Calculated properties

Crystal; Space group; System; Theory; Remark; Result
GaInO3; R3c; Vac_{In}^{×} defect, supercell of 40 atoms; DFT-PBEsol; -; "mean outward shift of the defect site's first shell of neighbours 0.140 Å; largest shift of a host atom 0.262 Å"
monoclinic Ge2In2O7; -; -; DFT-PBE; -; mean distance from Ge to its 4 nearest neighbours 1.771 Å
HfZr3 (11-20) surface; P-6m2; 9.5 Å thick film; DFT-PBEsol; doubtful; density of states within about 0.2 eV of the Fermi level 0.970 states/eV per atom
AlAs3In2 (11-20) surface; P3m1; 8.5 Å thick film; DFT-HSE06; -; ionization energy 5.50 eV
SiGeN2O; P21; (100) surface, 4.8 Å film; DFT (LDA); -; electron affinity 4.31 eV
WMo3Co4; P-6m2; -; DFT-PBE; -; spin polarisation near the Fermi level -11.93 %
AlAsGa2Sb2; P3m1; -; PET-OMat-S (machine-learned potential); -; bulk modulus 49 GPa
In2SeTe; R3m; freestanding sheet, 1 layer thick; PW91; -; electron effective mass 0.17 electron masses
BaCaO6Ti2; P4mm; Vac_{O}^{×} defect (site 3 of 4), supercell of 30 atoms; r²SCAN+rVV10; doubtful; "net spin moment of the cell 0.125 μB; largest spin moment on one atom 0.088 μB"
MnSnGe; P4/nmm; -; DFT (LDA); not the ground state; magnetic moment 0.85 μB per atom
CdSeTeZn (11-20) surface; R3m; 8.8 Å thick film; PBE+D3; doubtful: it includes the strain energy of another functional's geometry; surface energy 0.42 J/m²
CdLi2P2Zn; P-4m2; Pb_{Li} defect (4-fold site), 25% Pb doping; DFT-PBE; -; calculated gap between filled and empty levels 0.000 eV
Ga2AlSb3; I-4m2; neutral Al vacancy, under -1% of biaxial strain in the (001) plane, 30-atom cell, from the pure elements; SevenNet-l3i5 (machine-learned potential); -; formation energy 1.13 eV
InLi2Lu; Fm-3m; In_{Li}^{×} defect, 32-atom supercell, elemental reference states; MACE-MPA-0 (machine-learned potential); -; formation energy -0.05 eV
O4SiSn; P2_1; -; SevenNet-0 (machine-learned potential); -; elastic Debye temperature 343.0 K
SSeSn; C2/m; -; r²SCAN+D3(BJ); doubtful; hole mass (harmonic mean over directions) 0.799 m_e
Ba4Ge3O12Si; P1; -; vdW-DF-cx; doubtful: it includes the strain energy of another functional's geometry; formation energy -2.62 eV per atom
Au2Pd (001) surface; Cmcm; 4.1 Å thick film; DFT (LDA); doubtful: it includes the strain energy of another functional's geometry; surface energy 1.92 J/m²
Ti2NbAl9; C2/m; -; DFT (LDA); -; density of states within about 0.4 eV of the Fermi level 0.357 states/eV per atom
cotunnite-type CaH2 (010) surface; -; 5.3 Å thick film; DFT-PBEsol; -; ionization energy 4.31 eV
Cd2Cl6Hg; C2/m; -; DFT (LDA); -; formation energy -1.10 eV per atom
BiSbSe3; Cm; -; PET-OMAD-S+D3(BJ) (machine-learned potential); -; volume 25.7 Å³ per atom
CdMg3S3Se3Zn2; P31m; -; PBEsol+D3(BJ); doubtful: it includes the strain energy of another functional's geometry; formation energy -1.02 eV per atom
alpha-Ga2O3; -; Gd_{Ga} defect, 1-in-16 replacement; MACE-MPA-0 (machine-learned potential); -; substitution energy -2.77 eV
AlN; -; (110)-oriented film, roughly 11 Å in thickness, outermost Al sites occupied by Ga; DFT-HSE06; -; calculated band gap 3.70 eV
GaInS2; P-6m2; H_{i}^{×} defect, 32-atom supercell, elemental reference states; PBE+D3(BJ); -; formation energy 1.43 eV
antifluorite Li2O (111) surface; -; 5.3 Å thick film; DFT-PBEsol; -; ionization energy 3.99 eV
PdPt2Ni; Pmmm; (110) surface, 6.7 Å film; DFT-PBE; -; "density of states within about 0.2 eV of the Fermi level 1.769 states/eV per atom; spin polarisation near the Fermi level -47.33 %; largest spin moment on one atom 0.943 μB"
phi-AgIn2; I4/mcm; N_{i}^{×} defect, supercell of 24 atoms, under silver-rich conditions; DFT (LDA); doubtful: it includes the strain energy of another functional's geometry; formation energy 0.96 eV
Nb2AsP; Pc; (010) surface, 19.1 Å film; DFT-PBE; -; work function 3.99 eV
Bi3SbTe6; Pm; sheet, 2 layers; HSE06@PBE; -; electron affinity 4.19 eV
O4SiTi (010) surface; Pmc2_1; 15.3 Å thick film; WC; -; electron affinity 3.38 eV